Calculated properties

Compound & Space group & Case & Functional & Remark & Result \\
\hline
CuZn2GaTe4 & I-42m & (102) face & DFT (r2SCAN) & on (102), next to Ga and Te & dissociative adsorption barrier of gas-phase H2 (r2SCAN) 1.08 eV; H2 dissociated-state energy with the fragments next to each other (r2SCAN meta-GGA) 0.31 eV; E_TS(H2 dissociation, r²SCAN) 1.08 eV \\
Zr4CuAl & I422 & (211) face & DFT (r2SCAN) & on the ZrCu side of (211), with the saddle 0.32 eV below the gas & dissociative adsorption barrier of gas-phase H2 (r2SCAN) 0 eV \\
CaGd2Ni2Sn7 & Cmmm & (151) face & DFT (r2SCAN) & on (151), nearest to Ni & dissociative adsorption barrier of gas-phase H2 (r2SCAN) 0.066 eV \\
Ni4Sb3Te5 & R3 & (10-11) face & DFT (r2SCAN) & on the Te side of (10−11), next to Ni & dissociative adsorption barrier of gas-phase H2 (r2SCAN) 0.61 eV; E_TS(H2 dissociation, r²SCAN) 0.61 eV \\